Simulation summary

According to DFT (PBEsol), SrRhF6 in R-3m, rhombohedral has a net magnetic moment μ of 0.12 μB/atom.
According to r2SCAN meta-GGA, FePd2Co2Pt4 in Cm (on the lattice of FeCu2Co2Pt4) has a net magnetic moment μ of 1.02 μB/atom.